Relaxed structures from a DFT study of In on Au's site at the coherent twin boundary on (111) in Au (Fm-3m)

They can include metastable forms, forms that only their symmetry keeps from distorting, and reference structures, such as a clean host or a free molecule. Many lattices were held, and may come from another functional. Learned potentials proposed many of the starting structures, and made any amorphous part.

A periodic cell with the fault and a point defect at one site (167 Au and 1 In atoms), relaxed in r2SCAN:
168
Lattice="8.7537 -5.054 0 0 10.108 0 0 0 33.4169" pbc="T T T"
Au 5.831 -3.366 2.341
Au 1.458 -0.842 2.344
Au 4.375 -0.84 2.344
Au 7.294 -0.846 2.344
Au 0 1.684 2.344
Au 2.923 1.688 2.341
Au 5.839 1.685 2.344
Au 1.46 4.208 2.344
Au 4.379 4.214 2.344
Au 7.296 4.212 2.344
Au 0 6.732 2.341
Au 2.915 6.739 2.344
Au 7.29 -4.209 4.728
Au 2.919 -1.685 4.729
Au 5.83 -1.682 4.729
Au 1.464 0.845 4.728
Au 4.382 0.846 4.729
Au 7.295 0.836 4.729
Au 0 3.37 4.729
Au 2.923 3.372 4.729
Au 5.835 3.369 4.729
Au 1.458 5.89 4.729
Au 4.372 5.9 4.729
Au 0 8.418 4.728
Au 4.374 -2.525 7.132
Au 7.288 -2.521 7.132
In 0 0 7.132
Au 2.927 0.003 7.132
Au 5.836 0 7.132
Au 1.466 2.533 7.132
Au 4.38 2.529 7.132
Au 7.293 2.518 7.132
Au 0 5.05 7.132
Au 2.918 5.054 7.132
Au 5.827 5.057 7.132
Au 1.461 7.571 7.132
Au 7.29 -4.209 9.535
Au 2.919 -1.685 9.534
Au 5.83 -1.682 9.535
Au 1.464 0.845 9.535
Au 4.382 0.846 9.535
Au 7.295 0.836 9.535
Au 0 3.37 9.534
Au 2.923 3.372 9.535
Au 5.835 3.369 9.534
Au 1.458 5.89 9.535
Au 4.372 5.9 9.535
Au 0 8.418 9.535
Au 5.831 -3.366 11.923
Au 1.458 -0.842 11.92
Au 4.375 -0.84 11.919
Au 7.294 -0.846 11.919
Au 0 1.684 11.92
Au 2.923 1.688 11.923
Au 5.839 1.685 11.919
Au 1.46 4.208 11.919
Au 4.379 4.214 11.919
Au 7.296 4.212 11.92
Au 0 6.732 11.923
Au 2.915 6.739 11.919
Au 4.375 -2.526 14.304
Au 7.294 -2.528 14.301
Au 0 0 14.304
Au 2.917 0.001 14.301
Au 5.836 0 14.301
Au 1.459 2.526 14.301
Au 4.379 2.528 14.304
Au 7.296 2.527 14.301
Au 0 5.052 14.304
Au 2.918 5.054 14.301
Au 5.836 5.055 14.301
Au 1.458 7.581 14.301
Au 7.294 -4.211 16.684
Au 2.917 -1.684 16.683
Au 5.836 -1.685 16.682
Au 1.459 0.843 16.684
Au 4.377 0.842 16.682
Au 7.295 0.843 16.682
Au 0 3.368 16.683
Au 2.918 3.369 16.682
Au 5.837 3.37 16.683
Au 1.459 5.897 16.682
Au 4.377 5.896 16.682
Au 0 8.423 16.684
Au 5.835 -3.369 19.065
Au 1.459 -0.842 19.066
Au 4.377 -0.842 19.064
Au 7.295 -0.842 19.064
Au 0 1.685 19.066
Au 2.918 1.685 19.065
Au 5.836 1.685 19.064
Au 1.459 4.212 19.064
Au 4.377 4.212 19.064
Au 7.295 4.212 19.066
Au 0 6.738 19.065
Au 2.918 6.738 19.064
Au 4.377 -2.527 21.447
Au 7.295 -2.527 21.447
Au 0 0 21.448
Au 2.918 0 21.447
Au 5.836 0 21.447
Au 1.459 2.527 21.447
Au 4.377 2.527 21.447
Au 7.295 2.527 21.447
Au 0 5.054 21.447
Au 2.918 5.054 21.447
Au 5.836 5.054 21.447
Au 1.459 7.581 21.447
Au 7.294 -4.211 23.84
Au 2.917 -1.684 23.84
Au 5.836 -1.685 23.84
Au 1.46 0.843 23.84
Au 4.377 0.842 23.84
Au 7.295 0.843 23.84
Au 0 3.368 23.84
Au 2.918 3.369 23.84
Au 5.837 3.37 23.84
Au 1.459 5.896 23.84
Au 4.377 5.896 23.84
Au 0 8.422 23.84
Au 4.377 -2.527 26.234
Au 7.295 -2.527 26.234
Au 0 0 26.232
Au 2.918 0 26.234
Au 5.836 0 26.234
Au 1.459 2.527 26.234
Au 4.377 2.527 26.234
Au 7.295 2.527 26.234
Au 0 5.054 26.234
Au 2.918 5.054 26.234
Au 5.836 5.054 26.234
Au 1.459 7.581 26.234
Au 5.835 -3.369 28.615
Au 1.459 -0.842 28.614
Au 4.377 -0.842 28.616
Au 7.295 -0.842 28.616
Au 0 1.685 28.614
Au 2.918 1.685 28.615
Au 5.836 1.685 28.616
Au 1.459 4.212 28.616
Au 4.377 4.212 28.616
Au 7.295 4.212 28.614
Au 0 6.738 28.615
Au 2.918 6.738 28.616
Au 7.294 -4.211 30.996
Au 2.917 -1.684 30.997
Au 5.836 -1.685 30.998
Au 1.459 0.843 30.996
Au 4.377 0.842 30.998
Au 7.295 0.843 30.998
Au 0 3.368 30.997
Au 2.918 3.369 30.998
Au 5.837 3.37 30.997
Au 1.459 5.897 30.998
Au 4.377 5.896 30.998
Au 0 8.423 30.996
Au 4.375 -2.526 33.377
Au 7.294 -2.528 33.379
Au 0 0 33.377
Au 2.917 0.001 33.379
Au 5.836 0 33.379
Au 1.459 2.526 33.379
Au 4.379 2.528 33.377
Au 7.296 2.527 33.379
Au 0 5.052 33.377
Au 2.918 5.054 33.379
Au 5.836 5.055 33.379
Au 1.458 7.581 33.379

A periodic cell with the fault and a point defect at one site (167 Au and 1 In atoms), relaxed in r2SCAN:
168
Lattice="8.7537 -5.054 0 0 10.108 0 0 0 33.4169" pbc="T T T"
Au 5.833 -3.367 2.346
Au 8.75 -3.367 2.342
Au 4.38 -0.844 2.342
Au 7.291 -0.841 2.346
Au 2.922 1.687 2.342
Au 5.839 1.687 2.346
Au 1.459 4.215 2.342
Au 4.38 4.213 2.346
Au 7.292 4.21 2.342
Au 0 6.735 2.346
Au 2.917 6.735 2.346
Au 1.459 9.261 2.342
Au 5.836 -1.685 4.737
Au 8.75 -1.679 4.737
In 1.459 0.842 4.749
Au 4.384 0.843 4.737
Au 7.295 0.842 4.736
Au 2.922 3.375 4.737
Au 5.836 3.369 4.737
Au 8.751 3.363 4.737
Au 1.459 5.896 4.737
Au 4.377 5.896 4.736
Au 7.288 5.897 4.737
Au 2.921 8.417 4.737
Au 4.381 -2.53 7.138
Au 7.293 -2.526 7.146
Au 2.925 -0.004 7.147
Au 5.84 -0.002 7.138
Au 1.459 2.536 7.147
Au 4.379 2.528 7.146
Au 7.291 2.524 7.138
Au 8.746 5.05 7.147
Au 0 5.059 7.138
Au 2.918 5.059 7.138
Au 5.832 5.052 7.138
Au 1.459 7.579 7.146
Au 7.292 -4.211 9.538
Au 5.833 -1.683 9.537
Au 8.752 -1.683 9.538
Au 1.459 0.842 9.538
Au 4.379 0.843 9.538
Au 7.295 0.842 9.535
Au 2.92 3.371 9.538
Au 5.839 3.371 9.537
Au 1.459 5.893 9.537
Au 4.377 5.896 9.535
Au 0 8.421 9.538
Au 2.918 8.421 9.538
Au 5.835 -3.368 11.919
Au 1.459 -0.842 11.919
Au 4.375 -0.841 11.92
Au 7.293 -0.842 11.919
Au 0 1.685 11.919
Au 2.918 1.685 11.919
Au 5.837 1.686 11.919
Au 1.459 4.21 11.92
Au 4.378 4.212 11.919
Au 7.296 4.213 11.92
Au 0.001 6.737 11.919
Au 2.917 6.737 11.919
Au 4.376 -2.527 14.3
Au 7.295 -2.527 14.3
Au 0 0 14.302
Au 2.918 0 14.302
Au 5.835 0 14.3
Au 1.459 2.527 14.302
Au 4.377 2.527 14.3
Au 7.295 2.527 14.3
Au 0 5.053 14.3
Au 2.918 5.053 14.3
Au 5.836 5.054 14.3
Au 1.459 7.581 14.3
Au 7.295 -4.212 16.682
Au 2.918 -1.685 16.682
Au 5.836 -1.685 16.681
Au 1.459 0.842 16.684
Au 4.377 0.842 16.682
Au 7.295 0.842 16.681
Au 0 3.369 16.682
Au 2.918 3.369 16.682
Au 5.836 3.369 16.681
Au 1.459 5.896 16.681
Au 4.377 5.896 16.681
Au 0 8.423 16.682
Au 5.836 -3.369 19.063
Au 1.459 -0.842 19.065
Au 4.377 -0.842 19.064
Au 7.294 -0.842 19.063
Au 0 1.685 19.065
Au 2.918 1.685 19.065
Au 5.836 1.685 19.063
Au 1.459 4.212 19.064
Au 4.377 4.212 19.063
Au 7.295 4.212 19.064
Au 0 6.738 19.063
Au 2.918 6.738 19.063
Au 4.376 -2.527 21.445
Au 7.294 -2.527 21.445
Au -0.001 0 21.445
Au 2.918 0 21.445
Au 5.836 0 21.445
Au 1.459 2.528 21.445
Au 4.377 2.527 21.445
Au 7.295 2.527 21.445
Au 0 5.054 21.445
Au 2.918 5.054 21.445
Au 5.836 5.054 21.445
Au 1.459 7.581 21.445
Au 7.295 -4.212 23.838
Au 2.918 -1.685 23.838
Au 5.836 -1.685 23.839
Au 1.459 0.842 23.836
Au 4.377 0.842 23.838
Au 7.295 0.842 23.839
Au 0 3.369 23.838
Au 2.918 3.369 23.838
Au 5.836 3.369 23.839
Au 1.459 5.896 23.839
Au 4.377 5.896 23.839
Au 0 8.423 23.838
Au 4.377 -2.527 26.232
Au 7.294 -2.527 26.231
Au 0 0 26.23
Au 2.917 0 26.23
Au 5.836 0 26.232
Au 1.459 2.526 26.23
Au 4.377 2.527 26.231
Au 7.295 2.527 26.232
Au 0 5.054 26.232
Au 2.918 5.054 26.232
Au 5.836 5.054 26.232
Au 1.459 7.581 26.231
Au 5.836 -3.369 28.613
Au 1.459 -0.843 28.612
Au 4.376 -0.842 28.611
Au 7.295 -0.843 28.613
Au -0.001 1.685 28.612
Au 2.918 1.685 28.612
Au 5.836 1.685 28.613
Au 1.459 4.211 28.611
Au 4.377 4.211 28.613
Au 7.296 4.212 28.611
Au 0 6.739 28.613
Au 2.918 6.739 28.613
Au 7.295 -4.211 30.994
Au 2.917 -1.685 30.994
Au 5.833 -1.683 30.992
Au 1.459 0.842 30.991
Au 4.377 0.843 30.994
Au 7.295 0.842 30.994
Au -0.001 3.369 30.994
Au 2.918 3.369 30.994
Au 5.838 3.371 30.992
Au 1.459 5.893 30.992
Au 4.377 5.896 30.994
Au 0 8.423 30.994
Au 7.29 -2.524 33.372
Au 0.001 0 33.374
Au 2.917 0 33.374
Au 5.835 0.003 33.376
Au 8.752 -0.002 33.376
Au 1.459 2.526 33.374
Au 4.382 2.53 33.372
Au 7.298 2.527 33.376
Au 2.92 5.052 33.376
Au 5.837 5.057 33.376
Au 1.459 7.575 33.372
Au 4.374 7.581 33.376

A periodic cell with the fault and a point defect at one site (167 Au and 1 In atoms), relaxed in r2SCAN:
168
Lattice="8.7537 -5.054 0 0 10.108 0 0 0 33.4169" pbc="T T T"
Au 5.836 -3.369 2.353
Au 8.747 -3.369 2.353
Au 4.38 -0.848 2.353
Au 7.295 -0.842 2.353
In 2.918 1.685 2.355
Au 5.842 1.685 2.353
Au 1.456 4.217 2.353
Au 4.38 4.217 2.353
Au 7.295 4.212 2.353
Au 0 6.739 2.353
Au 2.918 6.739 2.353
Au 1.456 9.26 2.353
Au 5.839 -1.686 4.744
Au 8.751 -1.683 4.749
Au 7.298 0.84 4.744
Au 5.839 3.371 4.749
Au 8.75 3.368 4.744
Au 1.459 5.9 4.744
Au 4.377 5.9 4.744
Au 7.291 5.894 4.744
Au 2.918 8.42 4.749
Au 1.454 0.839 4.751
Au 4.382 0.839 4.751
Au 2.918 3.375 4.751
Au 4.379 -2.525 7.141
Au 7.296 -2.53 7.141
Au 2.918 0.002 7.144
Au 5.842 -0.003 7.146
Au 1.46 2.526 7.144
Au 4.376 2.526 7.144
Au 7.294 2.524 7.141
Au 0.003 5.055 7.141
Au 2.918 5.061 7.146
Au 5.833 5.055 7.141
Au 8.748 5.05 7.146
Au 1.457 7.583 7.141
Au 7.294 -4.211 9.536
Au 2.918 -1.685 9.533
Au 5.836 -1.686 9.536
Au 1.458 0.842 9.535
Au 4.378 0.842 9.535
Au 7.296 0.843 9.536
Au 0 3.369 9.533
Au 2.918 3.37 9.535
Au 5.836 3.369 9.533
Au 1.458 5.897 9.536
Au 4.378 5.897 9.536
Au 0 8.422 9.536
Au 5.836 -3.369 11.917
Au 1.459 -0.842 11.916
Au 4.377 -0.842 11.916
Au 7.295 -0.842 11.915
Au 0 1.685 11.916
Au 2.918 1.685 11.916
Au 5.836 1.685 11.916
Au 1.459 4.211 11.916
Au 4.377 4.211 11.916
Au 7.295 4.212 11.915
Au 0 6.739 11.917
Au 2.918 6.739 11.915
Au 4.377 -2.527 14.298
Au 7.295 -2.527 14.298
Au 0 0 14.298
Au 2.918 0 14.299
Au 5.836 0 14.298
Au 1.459 2.527 14.299
Au 4.377 2.527 14.299
Au 7.295 2.527 14.298
Au 0 5.054 14.298
Au 2.918 5.054 14.298
Au 5.836 5.054 14.298
Au 1.459 7.581 14.298
Au 7.295 -4.211 16.679
Au 2.918 -1.685 16.679
Au 5.835 -1.685 16.679
Au 1.459 0.842 16.681
Au 4.377 0.842 16.681
Au 7.295 0.843 16.679
Au 0 3.369 16.679
Au 2.918 3.369 16.681
Au 5.836 3.369 16.679
Au 1.459 5.896 16.679
Au 4.377 5.896 16.679
Au 0 8.423 16.679
Au 5.836 -3.369 19.062
Au 1.459 -0.843 19.062
Au 4.377 -0.843 19.062
Au 7.295 -0.842 19.062
Au 0 1.685 19.062
Au 2.918 1.685 19.062
Au 5.836 1.685 19.062
Au 1.459 4.212 19.062
Au 4.377 4.212 19.062
Au 7.295 4.212 19.062
Au 0 6.739 19.062
Au 2.918 6.738 19.062
Au 4.377 -2.527 21.444
Au 7.295 -2.527 21.444
Au 0 0 21.444
Au 2.918 0 21.443
Au 5.836 0 21.444
Au 1.459 2.527 21.443
Au 4.377 2.527 21.443
Au 7.295 2.527 21.444
Au 0 5.054 21.444
Au 2.918 5.054 21.444
Au 5.836 5.054 21.444
Au 1.459 7.581 21.444
Au 7.295 -4.211 23.838
Au 2.918 -1.685 23.836
Au 5.836 -1.685 23.838
Au 1.459 0.843 23.836
Au 4.376 0.843 23.836
Au 7.295 0.843 23.838
Au 0 3.369 23.836
Au 2.918 3.369 23.836
Au 5.836 3.369 23.836
Au 1.459 5.896 23.838
Au 4.377 5.896 23.838
Au 0 8.423 23.838
Au 4.377 -2.527 26.23
Au 7.295 -2.527 26.23
Au 0.001 0.001 26.228
Au 2.918 -0.001 26.229
Au 5.835 0.001 26.228
Au 1.458 2.527 26.229
Au 4.377 2.527 26.229
Au 7.295 2.527 26.23
Au 0 5.054 26.23
Au 2.918 5.053 26.228
Au 5.836 5.054 26.23
Au 1.459 7.581 26.23
Au 5.836 -3.369 28.611
Au 1.459 -0.843 28.611
Au 4.376 -0.843 28.611
Au 7.292 -0.841 28.609
Au 0 1.685 28.611
Au 2.918 1.685 28.607
Au 5.836 1.685 28.611
Au 1.458 4.212 28.611
Au 4.378 4.212 28.611
Au 7.297 4.213 28.609
Au 0 6.739 28.611
Au 2.918 6.736 28.609
Au 7.296 -4.209 30.993
Au 5.833 -1.685 30.993
Au 8.749 -1.682 30.989
Au 1.46 0.843 30.99
Au 4.376 0.843 30.99
Au 7.294 0.845 30.993
Au 2.918 3.369 30.99
Au 5.841 3.372 30.989
Au 1.457 5.894 30.993
Au 4.379 5.894 30.993
Au 0.003 8.423 30.993
Au 2.918 8.417 30.989
Au 7.292 -2.525 33.379
Au 2.918 -0.005 33.373
Au 5.839 -0.002 33.375
Au 8.75 0.002 33.379
Au 1.454 2.53 33.373
Au 4.382 2.53 33.373
Au 7.298 2.529 33.379
Au 2.918 5.057 33.375
Au 5.839 5.056 33.379
Au 8.751 5.052 33.375
Au 1.459 7.577 33.379
Au 4.377 7.577 33.379

A periodic cell with the fault and a point defect at one site (167 Au and 1 In atoms), relaxed in r2SCAN:
168
Lattice="8.7537 -5.054 0 0 10.108 0 0 0 33.4169" pbc="T T T"
Au 5.833 -3.368 2.366
Au 1.464 -0.845 2.368
Au 4.38 -0.845 2.361
Au 7.295 -0.838 2.361
Au 0 1.691 2.368
Au 2.921 1.686 2.366
Au 5.832 1.683 2.361
Au 1.459 4.216 2.361
Au 4.373 4.209 2.361
Au 7.29 4.209 2.368
Au 0 6.735 2.366
Au 2.922 6.737 2.361
Au 5.839 -1.684 4.746
Au 4.376 0.839 4.746
Au 7.293 0.845 4.746
Au 2.915 3.37 4.746
Au 1.461 5.899 4.746
Au 4.378 5.893 4.746
Au 7.296 -4.212 4.75
Au 2.924 -1.688 4.751
Au 1.458 0.842 4.75
Au 0 3.376 4.751
Au 5.83 3.366 4.751
Au 0 8.424 4.75
Au 4.38 -2.529 7.141
Au 7.295 -2.527 7.139
Au 0 0 7.144
Au 2.918 -0.001 7.139
Au 5.836 0 7.14
Au 1.458 2.527 7.139
Au 4.374 2.525 7.141
Au 7.294 2.527 7.139
Au 0 5.058 7.141
Au 2.918 5.054 7.14
Au 5.836 5.053 7.139
Au 1.46 7.581 7.139
Au 7.294 -4.211 9.533
Au 2.918 -1.685 9.531
Au 5.837 -1.685 9.532
Au 1.459 0.843 9.533
Au 4.377 0.842 9.532
Au 7.294 0.843 9.532
Au 0 3.369 9.531
Au 2.917 3.369 9.532
Au 5.836 3.369 9.531
Au 1.459 5.897 9.532
Au 4.377 5.896 9.532
Au 0 8.423 9.533
Au 5.836 -3.369 11.914
Au 1.459 -0.842 11.914
Au 4.377 -0.842 11.913
Au 7.295 -0.843 11.913
Au 0 1.685 11.914
Au 2.918 1.685 11.914
Au 5.836 1.685 11.913
Au 1.459 4.211 11.913
Au 4.377 4.212 11.913
Au 7.295 4.212 11.914
Au 0 6.738 11.914
Au 2.918 6.739 11.913
Au 4.377 -2.527 14.296
Au 7.295 -2.527 14.296
Au 0 0 14.297
Au 2.918 0 14.296
Au 5.836 0 14.295
Au 1.459 2.527 14.296
Au 4.377 2.527 14.296
Au 7.295 2.527 14.296
Au 0 5.054 14.296
Au 2.918 5.054 14.295
Au 5.836 5.054 14.296
Au 1.459 7.581 14.296
Au 7.294 -4.211 16.678
Au 2.918 -1.685 16.678
Au 5.836 -1.684 16.678
Au 1.459 0.843 16.678
Au 4.377 0.842 16.678
Au 7.295 0.842 16.678
Au 0 3.369 16.678
Au 2.918 3.37 16.678
Au 5.836 3.369 16.678
Au 1.459 5.896 16.678
Au 4.377 5.896 16.678
Au 0 8.423 16.678
Au 5.835 -3.369 19.06
Au 1.459 -0.842 19.06
Au 4.377 -0.842 19.06
Au 7.295 -0.842 19.06
Au 0 1.685 19.06
Au 2.918 1.685 19.06
Au 5.836 1.684 19.06
Au 1.459 4.212 19.06
Au 4.377 4.212 19.06
Au 7.295 4.212 19.06
Au 0 6.738 19.06
Au 2.918 6.738 19.06
Au 4.377 -2.527 21.443
Au 7.294 -2.527 21.441
Au 0 0 21.441
Au 2.918 0 21.441
Au 5.836 0 21.444
Au 1.459 2.527 21.441
Au 4.377 2.527 21.443
Au 7.295 2.527 21.441
Au 0 5.054 21.443
Au 2.918 5.054 21.444
Au 5.835 5.054 21.441
Au 1.459 7.581 21.441
Au 7.294 -4.211 23.834
Au 2.917 -1.684 23.834
Au 5.836 -1.685 23.836
Au 1.46 0.843 23.834
Au 4.376 0.842 23.836
Au 7.295 0.843 23.836
Au 0 3.368 23.834
Au 2.917 3.369 23.836
Au 5.837 3.37 23.834
Au 1.459 5.897 23.836
Au 4.377 5.896 23.836
Au 0 8.423 23.834
Au 4.374 -2.525 26.225
Au 7.294 -2.527 26.227
Au 0 0 26.223
Au 2.918 0.001 26.227
Au 5.836 0 26.227
Au 1.46 2.527 26.227
Au 4.38 2.529 26.225
Au 7.295 2.526 26.227
Au 0 5.05 26.225
Au 2.918 5.054 26.227
Au 5.836 5.055 26.227
Au 1.458 7.58 26.227
Au 5.83 -3.366 28.604
Au 1.458 -0.842 28.605
Au 4.376 -0.839 28.61
Au 7.293 -0.845 28.61
Au 0 1.684 28.605
Au 2.924 1.688 28.604
Au 5.839 1.684 28.61
Au 1.461 4.209 28.61
Au 4.378 4.215 28.61
Au 7.295 4.212 28.605
Au 0 6.732 28.604
Au 2.915 6.738 28.61
Au 7.29 -4.209 30.988
Au 2.921 -1.686 30.99
Au 5.832 -1.683 30.996
Au 1.464 0.845 30.988
Au 4.38 0.845 30.996
Au 7.295 0.838 30.996
Au 0 3.373 30.99
Au 2.922 3.371 30.996
Au 5.833 3.368 30.99
Au 1.459 5.892 30.996
Au 4.374 5.899 30.996
Au 0 8.418 30.988
Au 4.377 -2.527 33.386
Au 7.291 -2.521 33.387
In 0 0 33.387
Au 2.925 0 33.387
Au 5.836 0 33.386
Au 1.462 2.533 33.387
Au 4.377 2.527 33.386
Au 7.291 2.521 33.387
Au 0 5.054 33.386
Au 2.918 5.054 33.386
Au 5.829 5.054 33.387
Au 1.462 7.575 33.387
